DFT results

* Fe2OF3 (C2/m): r²SCAN+rVV10 cell volume per atom 11.3 A^3/atom